{"formula": "Y adatom on Rh(110)", "xc": "PBEsol", "minimum adatom–Rh distance in the ground-state adsorption geometry [Å]": 2.72, "Δz from the clean surface's topmost atom, at the most stable binding site [Å]": 1.51, "net atomic charge from Bader analysis at the most stable site [e]": 1.43, "unsigned Hirshfeld spin moment of the adatom in its ground-state adsorption site [μ_B]": 0.00}